Simulation summary

We ran r2SCAN+rVV10 on a surface Ga atom (bonded to 3 O, and to F of the adsorbate; 0.1 Å above the adsorbate-free surface's top heavy atom) beside reacted MoF6 (split into F4Mo (on Ga and O) and 2 × F (on Ga)) on bare β-Ga2O3 (010) surface (surface coverage 0.73 nm⁻²) (remark: the surface is metastable, as it has a lower form; other products may be lower) and found that its shortest Ga-O bond distance is 1.76 Å, its max. Ga-O bond distance is 1.94 Å and its bond length between surface Ga and adsorbate F is 1.76 Å.
We ran r2SCAN+rVV10 on a surface Ga atom (bonded to 4 O, and to O of the adsorbate; 1.1 Å below the adsorbate-free surface's top heavy atom) beside the adsorbed product of the step O-TiCl3* + H2O → O-TiCl2(OH)* + HCl (earlier: TiCl4 binds at O-H and loses Cl as HCl) on OH-terminated amorphous InGaZnO4 (6.9 OH nm⁻²) (surface coverage 0.86 nm⁻²) (remark: one small patch, and a learned potential made the glass; the surface is metastable, as it has a lower form; the product may have lower forms) and found that its shortest Ga-O bond distance is 1.84 Å, its max. Ga-O bond distance is 1.99 Å and its bond length between surface Ga and adsorbate O is 1.92 Å.